Within DFT-r2SCAN, monoclinic HgCu$_5$S$_4$ (#5) is found to have a ρ$_{calc}$ of 6.20 g/cc, a formation energy ΔE$_{cp}$ relative to the most competing phases of 32 meV atom⁻¹, a cohesive energy of the solid of 3.40 eV/atom and an electronic density of states at the Fermi level N(E$_F$) of 0.33 per eV per atom.
Within r²SCAN+rVV10, rhombohedral Cs$_3$Sb$_7$ (#161) is found to have a ρ$_{calc}$ of 4.56 g/cc, a formation energy ΔE$_{cp}$ relative to the most competing phases of 31 meV atom⁻¹ and a cohesive energy of the solid of 2.56 eV/atom.
triclinic Co$_4$F$_{15}$ (#1) was studied in r²SCAN+U, where its ρ$_{calc}$ equals 3.92 g/cc and its formation energy ΔE$_{cp}$ relative to the most competing phases equals 58 meV atom⁻¹.
orthorhombic AgLi$_2$NaO$_2$ (#72) was studied in DFT-HSE06, where its calculated energy band gap equals 2.58 eV.